Calculated properties

crystal; system; method; remark; Arrhenius activation energy at 250 °C, relative to the adsorbed state [eV]; log10 of the surface reaction rate constant relative to the adsorbed state, k in s⁻¹, T = 250 °C; log10 of the rate constant of the reverse reaction in s⁻¹ at 250 °C; log10 of the reaction probability at 250 °C
a-SiO2 (4.1 OH/nm²); "reaction O-H* + Mo(NtBu)2(NMe2)2 → O-Mo(NtBu)2(NMe2)* + HNMe2 (Mo(NtBu)2(NMe2)2 = bis(tert-butylimido)bis(dimethylamido)molybdenum) at a full inhibitor layer of acetic acid (bound by AcOH + OH* → C2H3O2* + H2O; 3.4 per nm²), less one molecule per cell,, in-plane cell area 1.45 nm², pressure of the gas 10 Pa"; transition-state theory on optB88-vdW//r2SCAN+rVV10; "not checked against measurements; an unconfirmed saddle; one patch of a glass that a learned potential made; the slab has a lower form; with estimated vibrations"; 0.02; 12.3; 11.0; 0.0